crystal	space group	method	calculated minimum direct band gap [eV]	calculated band gap with SOC [eV]	density [g cm⁻³]	formation energy with respect to competing phases [meV per atom]
Cu2ThTi2O7	#63	HSE06 hybrid DFT	2.20	2.17	6.44	105